First-principles data

[LDA] C₆Cl₄Se₆Ru₂ (C2/m, no. 12), 2 GPa: V/N = 22.0 Å3/atom
[rMS-RPBEl] CaCuAs (P-62m): V/N = 19.3 Å3/atom
[r²SCAN] GeSi₆C (Amm2, no. 38), uniaxial strain ε = -1.5% along [001]: V/N = 17.6 Å3/atom
[rev-vdW-DF2] hafnium diselenide (Pnma, no. 62): V/N = 20.5 Å3/atom